DFT results

- monoclinic ZrO2 in P21/c, Si on Zr's site, charge +1, spin 1/2, about C1 symmetry, nucleus: Zr with 7 O at 2.03 to 2.29 Å, 2.12 Å from the atom with the most spin: PBEsol on HSE06 geometries quadrupole interaction constant eQV_zz/h for zirconium-91 -20.4 MHz, net spin within the atom's Voronoi cell -0.007 electrons